| compound | space group | system | functional | mean density of states in a window of roughly ±0.2 eV centred on E$_F$ [states/eV per atom] |
|---|---|---|---|---|
| AlNiPdTi(110) surface | No. 216 | 12.8 Å film | r2SCAN meta-GGA | 0.698 |